{"compound": "CoPtAl2", "space_group": "P4/mmm", "method": "PBEsol", "density of states within about 0.4 eV of the Fermi level [states/eV per atom]": 0.436, "spin polarisation near the Fermi level [%]": 5.13, "largest spin moment on one atom [μB]": 0.700}
{"compound": "trigonal TaNbVN3", "space_group": "P3m1, No. 156", "system": "hafnium-for-tantalum substitution, 1 in 4", "method": "revPBE", "remark": "doubtful", "density of states within about 0.4 eV of the Fermi level [states/eV per atom]": 0.234}
{"compound": "monoclinic NaAgH2O2", "space_group": "C2, No. 5", "method": "LDA", "remark": "doubtful: it relaxed to a cell whose proportions differ from the given one's by over 8%", "density of states within about 0.4 eV of the Fermi level [states/eV per atom]": 0.034}
{"compound": "hexagonal CaCu5", "space_group": "P6/mmm, No. 191", "method": "PBE", "density of states within about 0.4 eV of the Fermi level [states/eV per atom]": 0.407}
{"compound": "Ti3CoPt2GeSi2", "space_group": "Amm2", "method": "LDA", "remark": "doubtful: the average over energy may be far from the value at the Fermi level itself, and can even change the other way", "density of states within about 0.4 eV of the Fermi level [states/eV per atom]": 0.739}
{"compound": "WVS4", "space_group": "P-6m2", "system": "neutral S vacancy (next to 3 W), 24-atom cell", "method": "PBE+D3(BJ)", "density of states within about 0.4 eV of the Fermi level [states/eV per atom]": 0.332, "spin polarisation near the Fermi level [%]": -22.95, "net spin moment of the cell [μB]": 3.226, "largest spin moment on one atom [μB]": 0.722}
{"compound": "Mn2P", "space_group": "P-62m", "system": "B substituting for P (site 1 of 2), 16.7% B", "method": "LDA", "density of states within about 0.4 eV of the Fermi level [states/eV per atom]": 1.015, "spin polarisation near the Fermi level [%]": 15.73, "net spin moment of the cell [μB]": 17.68, "largest spin moment on one atom [μB]": 2.252}
{"compound": "cubic MoRu2Al", "space_group": "Fm-3m, No. 225", "system": "indium-for-aluminum substitution, 1 in 8", "method": "SCAN", "density of states within about 0.4 eV of the Fermi level [states/eV per atom]": 0.772}
{"compound": "K4P3", "space_group": "Cmcm", "method": "PBE+D3(BJ)", "density of states within about 0.4 eV of the Fermi level [states/eV per atom]": 0.264}
{"compound": "zincblende Sn0.5Ge0.5", "system": "phosphorus-for-germanium substitution, 12.5% P", "method": "PBE", "density of states within about 0.4 eV of the Fermi level [states/eV per atom]": 0.166}
{"compound": "Ti3Ta3C4Si2", "space_group": "P3m1", "system": "Hf substituting for Ta (site 3 of 3), 1 in 12", "method": "r²SCAN", "density of states within about 0.4 eV of the Fermi level [states/eV per atom]": 0.336}
{"compound": "CaF2-type NiSi2", "system": "manganese-for-nickel substitution, 1 in 8", "method": "r²SCAN", "density of states within about 0.4 eV of the Fermi level [states/eV per atom]": 0.206}
{"compound": "Bi2InSbTe6", "space_group": "Cm", "system": "neutral Te vacancy (site 1 of 6), 30-atom cell", "method": "vdW-DF-cx", "density of states within about 0.4 eV of the Fermi level [states/eV per atom]": 0.269}
{"compound": "orthorhombic Ga3BP3Sb", "space_group": "Pmm2, No. 25", "system": "nitrogen-for-phosphorus substitution (site 3 of 3), 1 in 12", "method": "optB88-vdW", "density of states within about 0.4 eV of the Fermi level [states/eV per atom]": 0.176}
{"compound": "monoclinic HfTiIr2Si4", "space_group": "Pm, No. 6", "system": "zinc-for-silicon substitution (site 4 of 4), under +2% of biaxial strain in the (001) plane (on the ordered crystal's own axes), 25% Zn", "method": "PBEsol", "density of states within about 0.4 eV of the Fermi level [states/eV per atom]": 0.414}
{"compound": "trigonal NbSi2C3", "space_group": "P3m1, No. 156", "system": "boron-for-carbon substitution (site 2 of 6), 16.7% B", "method": "rSCAN", "density of states within about 0.4 eV of the Fermi level [states/eV per atom]": 0.224}